{"compound": "ordered Ga0.4Al0.6Sb (010)", "space_group": "No. 8", "system": "4.4 Å thick film", "method": "DFT-PBE", "surface energy σ [J m⁻²]": 0.42}